Simulation summary

When Ti6Nb2PdPt3 [I4mm] is calculated with PET-OMAD-S (machine-learned potential), the mean atomic volume is 15.7 Å³/atom.
We ran PET-OMat-S (machine-learned potential) on Si₂CGe [P3m1, No. 156] and found that its mean atomic volume is 15.3 Å³/atom.